Calculated properties

At the PBEsol+SOC level, MnCoFe2Ni2 (P2/m, No. 10) (on the lattice of MnCoPt2Ni2) shows a net magnetization of 1.93 μ_B/atom. According to DFT-PBEsol, ordered NaInS1.5Te0.5 (C2, No. 5) has a volume per atom of 28.3 A^3/atom. According to rSCAN, SrBiFeNbO6 (R3, No. 146) (-2.25% biaxial strain in the (0001) plane, other dimensions held) has a net magnetization of 0.40 μ_B/atom. According to DFT-HSE06, Zr2TaC2 (C2/c, No. 15) has a volume per atom of 14.6 A^3/atom. According to PET-OMat-S (machine-learned potential), Mg2RhAl3 (R-3m, No. 166) (at 10 GPa) has a K0 of 138 GPa. At the r2SCAN-L level, PdTe (P63mc, No. 186) shows an electronic DOS in a window of about ±0.2 eV centered on the Fermi energy of 0.894 states/eV per atom, a Fermi velocity averaged over the Fermi surface of 5.087 10⁵ m/s and a relative energy vs. the P63/mmc polymorph of 204.2 meV atom⁻¹. According to DFT-PBEsol, AuSbAs (P213, No. 198) (at 1 GPa) has a volume per atom of 22.0 A^3/atom. According to DFT-r2SCAN, NpAu2Ge2 (I4/mmm) (remark: not the ground state; doubtful: the cell isn't fully relaxed) has a volume per atom of 20.0 A^3/atom. According to vdW-DF2, IrTeBr (P3m1, No. 156) has an orientationally averaged effective hole mass (harmonic average) of 0.967 m0, a Hill-averaged shear modulus GH of 15.34 GPa, a VRH-averaged elastic modulus E of 39.30 GPa, a single-crystal elastic constant C11 of 93.43 GPa and a single-crystal elastic constant C12 of 29.32 GPa. At the PET-OMat-S+D3(BJ) (machine-learned potential) level, CuC4N6 (P42/mnm, No. 136) (on the lattice of MnC4N6) shows a Hill-averaged shear modulus GH of 8.91 GPa, a VRH-averaged elastic modulus E of 22.31 GPa, a single-crystal elastic constant C11 of 5.75 GPa, a single-crystal elastic constant C12 of 4.56 GPa, a single-crystal elastic constant C13 of 7.59 GPa and a single-crystal elastic constant C33 of 172.2 GPa. According to DFT-r2SCAN, ordered Ga0.8Al0.2Sb0.4As0.6 (Imm2, No. 44) has an orientationally averaged effective hole mass (harmonic average) of 0.112 m0, a Hill-averaged shear modulus GH of 40.24 GPa, a VRH-averaged elastic modulus E of 99.78 GPa, a Poisson's ratio (Voigt–Reuss–Hill average) of 0.240 and a Vickers hardness predicted by an empirical model of 6.077 GPa. At the DFT-HSE06 level, ordered Zr0.75Ti0.25Sb (P-6m2, No. 187) (P-6m2 order with 0% unlike pairs) (remark: doubtful: it includes the strain energy of another functional's geometry) shows an E − E(P3m1 ordering) of 0.789 meV atom⁻¹.